rutile SnO2 [P42/mnm], Hg incorporated on the Sn sublattice, charge -1, spin 1/2, about C2h symmetry, nucleus: Hg with 6 O at 2.14 to 2.31 Å, part of the defect and with the most spin
functional: PBEsol on HSE06 geometries
remark: the isotropic part lacks core polarization
isotropic ¹⁹⁹Hg hyperfine coupling a: -612 MHz
axial ¹⁹⁹Hg hyperfine coupling b (A∥ = a + 2b): -156 MHz